First-principles data

Co2Cu [P-3m1], +1% biaxial strain in the (0001) plane by GGA-PBEsol => εzz (z normal to the (0001) plane) -0.562 %
Al2NP [R3m], -0.75% biaxial strain in the (0001) plane by GGA-PBE => εzz (z normal to the (0001) plane) 0.345 %
HfTiSi2C4 [P3m1], +1.5% biaxial strain in the (0001) plane by GGA-PBE => εzz (z normal to the (0001) plane) -0.786 %
TaMoS2Se2 [P3m1], -0.75% biaxial strain in the (0001) plane by PBE+D3(BJ) => εzz (z normal to the (0001) plane) 0.184 %
RhCo3Pt [R3m], +1.6% biaxial strain in the (0001) plane by GGA-PBEsol => εzz (z normal to the (0001) plane) -0.970 %
YFe3 [R-3m], +2% biaxial strain in the (0001) plane by GGA-PBEsol => εzz (z normal to the (0001) plane) -1.359 %
10H-ZnS [P6_3mc], -1.6% biaxial strain in the (0001) plane by r²SCAN => εzz (z normal to the (0001) plane) 1.010 %
WMoTe4 [P-6m2], +1.6% biaxial strain in the (0001) plane by rev-vdW-DF2 => εzz (z normal to the (0001) plane) -0.824 %